{"compound": "Ta2Nb4C3", "space_group": "P-3m1, No. 164", "system": "+1.5% [1-100] uniaxial strain", "method": "SevenNet-l3i5 (machine-learned potential)", "mean atomic volume [Å³ per atom]": 14.4}